First-principles data

Formula  Case  Theory  Result
reactant complex of the gas-phase oxidative addition Cu(acac) + HI → CuH(acac)I  singlet; acac: acetylacetonate  ωB97X-D3(BJ)  I-H distance (bond that the reaction breaks) 1.61 Å; I-H Mayer bond order (bond that the reaction breaks) 0.95; Cu-I distance (bond that the reaction forms) 2.46 Å; Cu-I Mayer bond order (bond that the reaction forms) 0.62; Cu-H distance (bond that the reaction forms) 3.14 Å; Cu-H Mayer bond order (bond that the reaction forms) 0.00
intermediate of the gas-phase oxidative addition Ru(Me-amd)2(CO) + HI → RuH(Me-amd)2I(CO)  singlet, with both the old and the new bonds; Me-amd: N,N'-dimethylacetamidinate  ωB97X-D3(BJ)  I-H distance (bond that the reaction breaks) 2.21 Å; I-H Mayer bond order (bond that the reaction breaks) 0.16; Ru-I distance (bond that the reaction forms) 2.70 Å; Ru-I Mayer bond order (bond that the reaction forms) 0.86; Ru-H distance (bond that the reaction forms) 1.56 Å; Ru-H Mayer bond order (bond that the reaction forms) 0.75